Co2Al9 (P21/c): calculated and measured properties

Cohesive energy
- calculated, r2SCAN: 4.08 eV/atom
- lab: 3.88 eV per atom (monoclinic, derived from measured formation enthalpy and elemental cohesive energies)

Density
- calculated, r2SCAN: 3.71 g/cm³
- calculated, PBE: 3.609 g/cm³
- lab: 3.572 g/cm³ (X-ray)
- lab: 3.67 g/cm³ (monoclinic)

Formation energy
- calculated, PBE: -0.33 eV/atom
- calculated, r2SCAN: -0.283 eV/atom
- calculated, SevenNet-0 (machine-learned potential): -0.357 eV/atom
- lab: -79.2 kcal/mol, or -0.312 eV/atom (formation enthalpy, 298 K)
- lab: -330 kJ/mol, or -0.31 eV/atom (formation enthalpy)